Simulation summary

HfN (Fm-3m), dissolved Mg, rich limits set by the pure elements or spontaneous vacancies, ignoring other compounds / r2SCAN (remark: this method missed its lab check) / equilibrium activation energy of diffusion by Hf vacancies, from its most stable site (Hf-rich) 5.30 eV / equilibrium activation energy of diffusion by Hf vacancies, from its most stable site (N-rich) 4.42 eV